Computed values

Q: What does B3LYP-D4/C-PCM give for the intermediate in the aqueous cleavage of the Si-N bond of Si(NHSiH3)2(OH)-NHSiH3 (a cluster model of silicon nitride) by HF with acetic acid (3 further explicit waters, etchant at 1 mol/L, its parts already together, associative path; at this point: adduct)?
A: The Si-N distance (bond to the leaving group) is 2.088 Å, the Si-F distance (new bond) is 1.718 Å and the angle between the new bond and the bond to the leaving group is 179 degrees.

Q: What does B3LYP-D4/C-PCM give for the first intermediate in the aqueous cleavage of the Si-N bond of SiH2(NH2)-NHSiH3 (a cluster model of hydrogen-rich nitride or polysilazane) by F⁻ (3 further explicit waters, etchant at 1 mol/L, associative path; at this point: adduct)?
A: The Si-N distance (bond to the leaving group) is 1.774 Å, the Si-F distance (new bond) is 1.816 Å and the angle between the new bond and the bond to the leaving group is 88 degrees.

Q: What does B3LYP-D4/C-PCM give for the second intermediate in the aqueous cleavage of the Si-N bond of Si(NH2)2-NH in the ring Si(NH2)2NH(SiH2NH)2 (a cluster model of silicon nitride) by HF with H3O⁺ (3 further explicit waters, etchant at 1 mol/L, its parts already together, associative path; at this point: adduct)?
A: The Si-N distance (bond to the leaving group) is 1.783 Å.

Q: What does ωB97X-D3(BJ) give for the gas-phase ligand exchange Si(CH3)3(N(CH3)2) + Si2H6 → SiH(CH3)3 + CH3N(CH3)SiH2SiH3?
A: The Si-N distance (reacting bond in the first reactant) is 1.74 Å, the Si-N Mayer bond order (reacting bond in the first reactant) is 1.07, the Hirshfeld charge on the Si in the first reactant is 0.41 e, the Si-H distance (reacting bond in the second reactant) is 1.49 Å, the Si-H Mayer bond order (reacting bond in the second reactant) is 0.95 and the Hirshfeld charge on the Si at the reaction site in the second reactant is 0.2 e.

Q: What does ωB97X-D3(BJ) give for the transition state of the gas-phase protolysis Si(CH3)3(N(CH3)2) + HCOOH → Si(CH3)3(OCHO) + HN(CH3)2 (singlet path)?
A: The Si-N distance (breaking bond) is 2.08 Å, the Si-N Mayer bond order (breaking bond) is 0.58, the H-O distance (breaking bond) is 1.77 Å, the H-O Mayer bond order (breaking bond) is 0.15, the Si-O distance (forming bond) is 1.90 Å and the Si-O Mayer bond order (forming bond) is 0.65.

Q: What does B3LYP-D4/C-PCM give for the second intermediate in the aqueous cleavage of the Si-N bond of Si(NH2)3-NHSiH3 (a cluster model of silicon nitride) by HF with H3O⁺ (3 further explicit waters, etchant at 1 mol/L, its parts already together, associative path; at this point: adduct)?
A: The Si-N distance (bond to the leaving group) is 1.767 Å.

Q: What does B3LYP-D4/C-PCM give for the second intermediate that forms as NH3 cleaves the Si–N bond of an aqueous Si(NH2)2(OH)-NHSiH3 cluster representing silicon nitride (3 further explicit waters, etchant at 1 mol/L, associative path; at this point: adduct)?
A: The Si-N distance (bond to the leaving group) is 2.007 Å.

Task: estimate the ωB97X-D3(BJ) result for the transition state of the gas-phase reaction Si(CH3)3(NHSi(CH3)3) + SiF(OSiH3)3 → SiF(CH3)3 + Si(CH3)3(NHSi(OSiH3)3) (singlet path; second reactant: a molecular model of a fluoride; surface modeled: silica).
Answer: Si-N distance (forming bond) 1.79 Å and Si-N Mayer bond order (forming bond) 0.91

Q: What does B3LYP-D4/C-PCM give for the fourth transition state in the aqueous cleavage of the Si-N bond of Si(NHSiH3)F2-NHSiH3 (a cluster model of silicon nitride) by water (3 further explicit waters, in pure water, associative path; at this point: Si-N breaks)?
A: The Si-N distance (bond to the leaving group) is 2.484 Å and the magnitude of the imaginary frequency is 134 cm-1.

Q: What does B3LYP-D4/C-PCM give for the third intermediate in the aqueous cleavage of the Si-N bond of Si(NH2)2(OH)-NHSiH3 (a cluster model of silicon nitride) by water (3 further explicit waters, in pure water, associative path; at this point: adduct)?
A: The Si-N distance (bond to the leaving group) is 1.991 Å.

Task: estimate the B3LYP-D4/C-PCM result for the fourth transition state in the aqueous cleavage of the Si-N bond of Si(NH2)3-NHSiH3 (a cluster model of silicon nitride) by water (helped by ethylenediamine) (3 further explicit waters, etchant at 1 mol/L, associative path; at this point: H transfer).
Answer: Si-N distance (bond to the leaving group) 1.922 Å and magnitude of the imaginary frequency 1124 cm-1

Task: estimate the B3LYP-D4/C-PCM result for the Si(NH2)3-N(CH3)SiH3 cluster model of SiCN at the second transition state of Si–N bond hydrolysis by liquid water (3 further explicit waters, in pure water, associative path; at this point: H transfer).
Answer: Si-N distance (bond to the leaving group) 1.924 Å and magnitude of the imaginary frequency 844 cm-1